Simulation summary

| formula | space group | system | theory | result |
|---|---|---|---|---|
| ordered GeTe0.25Se0.75 | R3m, no. 160 | +3.6% [0001] uniaxial strain, lateral dimensions fixed | rSCAN | computed min. direct gap 0.281 eV |
| Pd2Ga | P-62m, no. 189 | fixed Ag2Ga cell | WC | N(E) within ~0.2 eV of E_F 0.466 states/eV per atom |